Sc5RhIn4 [P4/mmm] by r²SCAN => lattice constant a 3.202 Å, lattice parameter c 20.70 Å, theoretical density 6.157 g/cc, mean nearest-neighbour (NN) spacing 3.026 Å, shortest interatomic distance 2.777 Å
SnSe [I4/m] by r²SCAN => lattice constant a 11.81 Å, lattice parameter c 3.920 Å